First-principles data

With PBEsol + Boltzmann transport, we obtain for CsCl-type RuAl(110) with an ordered adlayer of one H atom per primitive surface cell (primitive surface cell) (remark: the same calculation in r2SCAN missed its lab check on pure metals; the layer's order was imposed; the layer has no moiré or disorder to scatter from) a diffuseness 1 - p of electron scattering (share of drift momentum lost, 0 if specular) of 0.440, an added resistivity times thickness per surface of a thick film (averaged over current directions) of 4.79 μΩ cm nm, an added resistivity times thickness per surface of a thick film (current along [001]) of 0.47 μΩ cm nm and an added resistivity times thickness per surface of a thick film (current along [1-10]) of 9.11 μΩ cm nm.
Calculations on CsCl-type OsAl(110) with one adsorbed F atom per cell (102 Å² surface cell) with PBEsol + Boltzmann transport (remark: the same calculation in r2SCAN missed its lab check on pure metals; the bare face reconstructs in this cell) yield a diffuseness 1 - p of electron scattering (share of drift momentum lost, 0 if specular) of 0.772, an added resistivity times thickness per surface of a thick film (averaged over current directions) of 8.38 μΩ cm nm, an added resistivity times thickness per surface of a thick film (current along [001]) of 4.41 μΩ cm nm, an added resistivity times thickness per surface of a thick film (current along [1-10]) of 12.37 μΩ cm nm, a diffuse-scattering cross-section per defect of 19.7 Å² and a rise in resistivity times thickness over the clean surface's, scaled to one defect per nm² of 2.14 μΩ cm nm.